First-principles data

GeZn2PSb in P4mm, at 3 GPa by vdW-DF-cx -> electronic density of states near the Fermi level (within about 0.2 eV) 0.325 states/eV per atom